Q: What does r2SCAN give for ZnTe (F-43m) with As on 1.56% of the Te sites (2.8×10²⁰ cm⁻³) (periodic array of neutral dopants, at the undoped r2SCAN+rVV10 lattice) (remark: not checked against measurements)?
A: The average relative change in lattice parameter for an unconstrained cell is -0.139 %, the (Δa/a)/N$_{dopant}$ is -5.01 Å^3 and the calculated strain-only band gap change ΔE$_{g}$ on doping is 0.021 eV.

Q: What does r2SCAN give for GaSb (space group F-43m) doped with 5.5×10²⁰ cm⁻³ Pb occupying 3.12% of the Ga sublattice (periodic array of neutral dopants, at the undoped r2SCAN+rVV10 lattice)?
A: The average relative change in lattice parameter for an unconstrained cell is 0.427 % and the (Δa/a)/N$_{dopant}$ is 7.78 Å^3.

Q: What does r²SCAN+rVV10 give for Mo-site-doped 2H-MoTe$_{2}$ (P63/mmc) with an atomic ratio Re/(Mo + Re) of 2% (2.6×10²⁰ cm⁻³) (bulk layered crystal, periodic array of neutral dopants, at the undoped r2SCAN+rVV10 lattice, site symmetry mm2) (remark: not checked against measurements; another form is close in energy, and other methods may prefer it)?
A: The average relative change in lattice parameter for an unconstrained cell is 0.005 %, the c-axis lattice strain upon cell relaxation is -0.038 %, the fractional change in lattice spacing normal to c if the supercell were relaxed is 0.027 %, the (Δa/a)/N$_{dopant}$ is 0.20 Å^3 and the calculated strain-only band gap change ΔE$_{g}$ on doping is -0.003 eV.

Q: What does r2SCAN give for orthorhombic MgZnO$_{2}$ (Pmc2₁) doped with Si at 3.12% of the Zn sites, i.e. 6.6×10²⁰ Si per cm³ (ordered alloy, periodic array of neutral dopants, at the undoped r2SCAN lattice) (remark: not checked against measurements)?
A: The average relative change in lattice parameter for an unconstrained cell is 0.129 %, the relaxed-cell strain along a is 0.164 %, the Δb/b₀ on relaxing the cell is 0.042 %, the c-axis lattice strain upon cell relaxation is 0.182 %, the (Δa/a)/N$_{dopant}$ is 1.95 Å^3 and the calculated strain-only band gap change ΔE$_{g}$ on doping is -0.012 eV.

Q: What does r2SCAN give for ZnTe (space group F-43m) doped with 2.8×10²⁰ cm⁻³ Na occupying 1.56% of the Zn sublattice (periodic array of neutral dopants, at the undoped r2SCAN+rVV10 lattice) (remark: not checked against measurements)?
A: The average relative change in lattice parameter for an unconstrained cell is 0.137 %, the (Δa/a)/N$_{dopant}$ is 4.93 Å^3 and the calculated strain-only band gap change ΔE$_{g}$ on doping is -0.021 eV.

Q: What does r2SCAN give for Ca-doped GaAs (F-43m, 6.25% of Ga sites substituted, 1.4×10²¹ cm⁻³) (periodic array of neutral dopants, at the undoped r2SCAN lattice)?
A: The average relative change in lattice parameter for an unconstrained cell is 1.011 % and the (Δa/a)/N$_{dopant}$ is 7.36 Å^3.

Task: estimate the r2SCAN result for InGaZnO$_{4}$ (space group R3m) with 6.25% La substitution on the In sublattice (7.7×10²⁰ cm⁻³) (crystal with Ga and Zn in separate layers, periodic array of neutral dopants, at the undoped r2SCAN lattice) (remark: not checked against measurements).
Answer: average relative change in lattice parameter for an unconstrained cell 0.267 %, c-axis lattice strain upon cell relaxation -0.124 %, fractional change in lattice spacing normal to c if the supercell were relaxed 0.463 %, (Δa/a)/N$_{dopant}$ 3.49 Å^3 and calculated strain-only band gap change ΔE$_{g}$ on doping -0.021 eV

Q: What does r2SCAN give for rutile GeO2 (P42/mnm) with Zr on 4.17% of the Ge sites (1.5×10²¹ cm⁻³) (periodic array of neutral dopants, at the undoped r2SCAN lattice) (remark: not checked against measurements)?
A: The average relative change in lattice parameter for an unconstrained cell is 0.547 %, the c-axis lattice strain upon cell relaxation is 0.640 %, the fractional change in lattice spacing normal to c if the supercell were relaxed is 0.501 %, the (Δa/a)/N$_{dopant}$ is 3.67 Å^3 and the calculated strain-only band gap change ΔE$_{g}$ on doping is -0.232 eV.